With HSE06 on r2SCAN geometries, we obtain for an O atom (bonded to 3 In and 1 Zn; 3.40 Å from the defect) at interstitial H (charge -1; as H on metal; nearest metals In at 1.8 Å, Zn at 2.0 Å, Zn at 2.5 Å, Ga at 3.2 Å and Zn at 3.2 Å) in amorphous InGaZnO4 (cooled at 270 K/ps) (remark: such values missed their lab check; a learned potential made the glass; usually not the lowest form at this charge; includes a lasting rearrangement of the glass) a C_Q(¹⁷O) of 3.02 MHz.